amorphous SiO₂ surface bearing 4.1 OH groups per nm², (cyclopentadienyl)tris(dimethylamido)hafnium adsorbed on a full inhibitor layer of 2,2,6,6-tetramethyl-3,5-heptanedione (enol) (bound by Hthd + OH* → C11H19O2* + H2O; 1.4 per nm²), less one molecule per cell,, A = 1.45 nm², P = 10 Pa / transition-state theory on HSE06-D3(BJ)//r2SCAN+rVV10 (remark: not checked against measurements; one patch of a glass that a learned potential made; the slab has a lower form; with estimated vibrations) / base-10 logarithm of the equilibrium fractional coverage of the intact adsorbate at 250 °C, without reactions -5.3
amorphous InGaZnO4, hydroxyl's O at interstitial H (charge -1; with two electrons trapped on metals) / r2SCAN ΔSCF (remark: a learned potential made the glass; some sites may ionize in a larger cell; some sites aren't minima in HSE06; most sites include a lasting rearrangement of the glass; most sites are probably less stable than at charge +1) / O 1s XPS BE shift variability between sites (1 SD, n = 63) 0.46 eV
pristine m-ZrO₂(-111) after substitution of S for 6.8 O/nm², reaction O(surface) + 1/2 S2(g) → S(surface) + 1/2 O2(g), 1.33 nm² slab cell / rev-vdW-DF2//r2SCAN+rVV10 (remark: not checked against measurements) / mean ΔE_rxn from zero up to this coverage 1.93 eV
the gas-phase dissociative ionization e⁻ + SiMe(SH) → Si(SH) + CH3⁺ + 2 e⁻ / B2GP-PLYP-D3(BJ)//ωB97X-D3(BJ) (remark: not checked against measurements) / 0 K thermochemical limit for the reaction 12.77 eV
Al (Fm-3m), N-O pair (interstitial N and interstitial O), 108-atom host supercell / PBEsol on rescaled r2SCAN geometries (remark: not checked against measurements; takes r2SCAN's k-mesh correction, which is too large for this functional; the interaction reaches far, so further shells and periodic images may matter; only an order of magnitude, with no vibrational entropy) / log₁₀ Keq for the pairing reaction X + Y ⇌ XY at 100 °C (dilute limit, concentrations normalized per host atom) 5.1 / log₁₀ Keq for the pairing reaction X + Y ⇌ XY at 400 °C (dilute limit, concentrations normalized per host atom) 3.2
[Hg(OH)₂(H₂O)] in water, T-shaped, singlet / ωB97M-V/SMD//B3LYP-D4 with 12 explicit outer waters / average summed intrinsic atomic orbital charge of the outer-sphere waters -0.04 e
wurtzite ZnO with Ca on 33.3% of the cation sites, stress-free, one quasi-random Zn32Ca16O48 cell / HSE06 (remark: the same calculation in r2SCAN+rVV10 missed its lab check) / optical dielectric constant normal to the c-axis 3.45 / out-of-plane optical dielectric constant (parallel to c) 3.45
elementary step *AlO → *Al + *O on Mo(111) / RPBE//rev-vdW-DF2 (remark: this method puts whole depositions too far uphill) / reaction energy relative to isolated adsorbed species, without coadsorbate interactions 0.14 eV
dissociation of adsorbed CH₃N(CH₂)CHCN(CH₂)CH₃ into adsorbed CH₃N(CH₂)CCHN(CH₂)CH₂ and an adsorbed H atom on Ni-terminated δ-Ni₂Si(100) (axes b < a < c) / optB88-vdW//rev-vdW-DF2 (remark: the same calculation in rev-vdW-DF2 missed its lab check; the barrier may be too low, as DFT didn't follow the whole path) / activation energy from the adsorbed reactant 1.01 eV
Pca2₁ Hf₀.₅Zr₀.₅O₂ with 3.12% Zn on cation sites, compensated by vacancies on 1.56% of O sites, zero pressure, one Zr₁₆Hf₁₅ZnO₆₃ SQS / r2SCAN+rVV10 / ECN of Zn 5.0 / average bond distance of Zn to its bonded neighbors 2.085 Å / ECN of Hf 6.7 / average bond distance of Hf to its bonded neighbors 2.127 Å / ECN of Zr 6.7 / average bond distance of Zr to its bonded neighbors 2.143 Å
RuAl (CsCl prototype), Σ5 (310)[001] symmetric tilt GB, Si on Ru site, 1 solute atom per 0.84 nm² / PBEsol (remark: not checked against measurements) / E_seg at the most stable segregation site, relative to a substitutional site in bulk RuAl (negative if bound) -1.66 eV
gas-phase reaction Ge(mmp)2 → Ge(mmp) + mmp, mmp: 1-methoxy-2-methyl-2-propoxo / ωB97M-V//PBE0-D3(BJ) (remark: not checked against measurements) / bond dissociation energy at 298 K (as an enthalpy) 406.5 kJ/mol / ΔGr at 298 K and 1 bar 339 kJ/mol / ΔGr at 500 K and 1 bar 292 kJ/mol / ΔGr at 700 K and 1 bar 245 kJ/mol
amorphous TiO2 with 4.1 OH per nm², reaction [C4H9S]* + Ti(NMe2)4 → NMe2* + [C4H9S]Ti(NMe2)3 (Ti(NMe2)4 = tetrakis(dimethylamido)titanium) at a full inhibitor layer of butanethiol (bound by BuSH + OH* → C4H9S* + H2O; 2.7 per nm²), 1.46 nm² cell, gas at 10 Pa / transition-state theory on optB88-vdW//r2SCAN+rVV10 (remark: not checked against measurements; in the adsorbed product the ligand only bridges to the surface; no saddle was found; one patch of a glass that a learned potential made; the products lie above the transition state; with estimated vibrations) / log10 of the net rate per site in s⁻¹ at 150 °C, ignoring competing reactions -0.6 / log10 of the net rate per site in s⁻¹ at 250 °C, ignoring competing reactions 0.2 / log10 of the net rate per site in s⁻¹ at 350 °C, ignoring competing reactions 0.7
a free-standing (011) film of 8 cation layers cut from polar orthorhombic (Pca21) Hf0.5Zr0.5O2, polar axis c, Hf and Zr in alternate planes, with 4 H2O taken up on each face per 37 Å² cell / r2SCAN+rVV10 (remark: not checked against measurements; includes the effect of the field from its faces' net charge) / excess stress per surface in the direction of the 5.25 Å cell edge (positive values tensile) -1.35 N/m / half the slab's total excess 2D stress perpendicular to the 5.25 Å lattice vector (tensile positive) -2.36 N/m / absolute in-plane excess shear stress per surface parallel to the 5.25 Å cell edge 0.12 N/m
diamond-cubic Ge (Fd-3m), Ag on Ge's site, in the growth that favours it most, with chemical potentials relative to the elements of 0 eV for Ag and 0 eV for Ge / r2SCAN with HSE06 band edges (remark: an unsure finite-size correction; not checked against measurements) / formation energy in the +1 charge state with the Fermi level at the valence band maximum 1.93 eV / formation energy in the 0 charge state with the Fermi level at the valence band maximum 2.01 eV / formation energy in the -1 charge state with the Fermi level at the valence band maximum 2.36 eV / formation energy in the -2 charge state with the Fermi level at the valence band maximum 3.02 eV / defect formation energy at mid-gap 1.98 eV
HfF₄ on the 0.25 ML hcp-O (2×2) precovered Ru(0001) surface, molecular adsorbate, areal density 0.99 nm⁻² / r2SCAN+rVV10 / Bader net charge on the adsorbed molecule or its fragments -0.13 e / ΔΦ 0.60 eV
gaseous AcOEt⁻, doublet, in loosely held pieces, anion of: ethyl acetate / ωB97X-D3(BJ) (remark: the ion is at best metastable) / lowest O Hirshfeld atomic charge -0.43 e / highest q_Hirshfeld among the O atoms -0.42 e / spin population (Hirshfeld) of each oxygen atom 0.00
H interstitial in amorphous In-Ga-Zn-O (In:Ga:Zn = 1:3:2), charge state +1, H forms a hydroxyl on an O with two Ga neighbours (1.99, 2.00 Å) and one In (2.44 Å), nearest other O 2.67 Å from H / r2SCAN (remark: a learned potential made the glass; this method's wavenumbers just missed their lab check) / harmonic O–H stretch wavenumber 3691 1/cm / d_O-H 0.970 Å / q_Bader(H) 0.59 e
sapphire (Al₂O₃), (V_O–Mg_Al) defect complex, charge 0, spin 1/2, about C1 symmetry, nucleus: O with 4 Al at 1.88 to 1.96 Å, 4.2 Å from the atom with the most spin / DD-PBE0 on HSE06 geometries / isotropic ¹⁷O HFCC -28.2 MHz / oxygen-17 anisotropic hyperfine constant b, defined by A∥ = a + 2b -4.90 MHz / CQ(¹⁷O) 2.75 MHz / Voronoi spin population of the atom 0.038 electrons
Ba5Pb3 (I4/mcm), r2SCAN structure / r2SCAN + Boltzmann transport with a constant mean free path (remark: not checked against measurements; the structure isn't fully relaxed; its Fermi surface is small, so slight doping could change this greatly) / relative resistivity change in a transverse magnetic field (orbital effect, averaged over three axes, B times mean free path of 100 T nm) 1.8 % / relative resistivity change in a transverse magnetic field (orbital effect, averaged over three axes, B times mean free path of 1000 T nm) 95 % / longitudinal orbital MR (three-axis average, field × mean free path = 100 T nm) 0.15 % / longitudinal orbital MR (three-axis average, field × mean free path = 1000 T nm) 2.2 %
gas-phase ion-pair formation e⁻ + SiH(OMe) → Si(OMe)⁺ + H⁻ + e⁻ / B2GP-PLYP-D3(BJ)//ωB97X-D3(BJ) (remark: not checked against measurements) / 0 K thermochemical limit for the reaction 8.72 eV
GaN, Cr_Ga, spin magnetic moments of 3 and 4 μB in charge states 0 and -1, respectively / r2SCAN + one-dimensional multiphonon theory with HSE06 coupling (remark: one charge would lose its carrier to a band; such values missed their lab check badly, and real capture can be far faster) / electron-capture cross section of the 0 charge state at 300 K, direct multiphonon process 2e-23 cm²
surface dissociation step CH₂NC(CH₃)NCH* + * → CHNC(CH₃)NCH* + H* on Al/Co-terminated CoAl(110) / harmonic transition-state theory on rev-vdW-DF2 (remark: this method missed its lab check on barriers) / log10 k_fwd (s⁻¹) at 200 °C 11.4 / log10 k_fwd (s⁻¹) at 300 °C 11.7 / log10 k_fwd (s⁻¹) at 400 °C 12.0 / log10 of the site-normalized backward rate constant in s⁻¹ at unit coverages, 300 °C 7.3
methyl-terminated OSG (SiCOH) with Me/Si ≈ 0.33 (Si₃₀C₁₀O₅₅H₃₀ cell), one Xe atom, at the bottleneck of one simulation cell, centered 2.05 Å from the nearest atom of the unperturbed glass, shortest guest–host contact Xe···H 2.82 Å / transition-state theory on r2SCAN+rVV10 (remark: not checked against measurements; the glass is a bond-switching model; uncertain by an order of magnitude or more; a real film may be far more permeable) / log10 of that cell's dilute-gas permeability in mol/(m s Pa) at 25 °C -27.8 / log10 of that cell's dilute-gas permeability in mol/(m s Pa) at 200 °C -22.8 / log10 of that cell's dilute-gas permeability in mol/(m s Pa) at 400 °C -20.3
amorphous HfO2 with 6.7 OH per nm², surface Hf atom (bonded to 6 O, and to O of the adsorbate; 3.2 Å below the adsorbate-free surface's top heavy atom) beside intact adsorbed acetic acid, coverage 0.84 per nm² / r2SCAN on r2SCAN+rVV10 geometries (remark: one small patch, and a learned potential made the glass) / ground-state Bader charge of Hf 2.65 e / Bader atomic charge q(Hf) in the core-hole final state, hole charge counted 2.79 e
Pca2₁ Hf₀.₅Zr₀.₅O₂ with 3.12% Sr on cation sites, compensated by vacancies on 1.56% of O sites, Zr₁₆Hf₁₅SrO₆₃ SQS (one configuration), (001) film, in-plane strain -3% biaxial, single domain, long axis labelled 1, polarization axis labelled 3 with its sense taken from the fluorite parent / LDA (remark: not checked against measurements; functionals disagree widely) / piezoelectric stress coefficient e33 -0.91 C/m2
hexagonal close-packed Tl, crystal structure from r2SCAN / LAK / average carrier speed at the Fermi level 12.7 ×10⁵ m/s
SiF adsorbed on Si-terminated NiSi2(111) / rev-vdW-DF2 (remark: this method missed its lab check) / energy of formation from HF(g), SiH₄(g) and H₂(g) -1.03 eV
single H₂ molecule in an interstitial position in amorphous In₂O₃, mean across sites adjacent to voids / HISS + transition-state theory with r2SCAN prefactors (remark: a learned potential made the glass; not checked against measurements) / decimal logarithm of the per-second rate of the lowest-barrier step from H₂ to a metal-bonded H plus a hydroxyl group at 100 °C, charge 0 6.5 / decimal logarithm of the per-second rate of the lowest-barrier step from H₂ to a metal-bonded H plus a hydroxyl group at 250 °C, charge 0 8.1 / decimal logarithm of the per-second rate of the lowest-barrier step from H₂ to a metal-bonded H plus a hydroxyl group at 400 °C, charge 0 9.0
reaction Ti(CH3CH(CH3)O)(CH3C(CH3)O)* → Ti(CH3CH(CH3)O)* + CH3C(CH3)O* on Si-terminated C54-TiSi2(111) / harmonic transition-state theory on rev-vdW-DF2 (remark: this method missed its lab check on barriers; the barrier may be too low, as DFT didn't follow the whole path) / log10 k_fwd (s⁻¹) at 200 °C 4.4 / log10 k_fwd (s⁻¹) at 300 °C 6.0 / log10 k_fwd (s⁻¹) at 400 °C 7.1 / log10 of the site-normalized backward rate constant in s⁻¹ at unit coverages, 300 °C 8.1
I2 stacking fault on (0001) in a random wurtzite Zn0.833Cd0.167O alloy, neglecting segregation / PBEsol on r2SCAN geometries (remark: the same calculation in r2SCAN missed its lab check) / fault energy γ 56.6 mJ/m²
Ir (Fm-3m), free-standing 0.39 nm thick (100) film, at 300 K, for charge transport in the [001] direction in a slab of 2 atomic planes / RPBE on rescaled r2SCAN geometries (remark: not checked against measurements; the relaxation wasn't fully converged; functionals differ widely on its moments) / width-normalised ballistic conductance for a chemical potential shift of -0.2 eV 12.2 G₀/nm / width-normalised ballistic conductance for a chemical potential shift of -0.1 eV 12.4 G₀/nm / width-normalised ballistic conductance for a chemical potential shift of +0.1 eV 10.7 G₀/nm / width-normalised ballistic conductance for a chemical potential shift of +0.2 eV 10.4 G₀/nm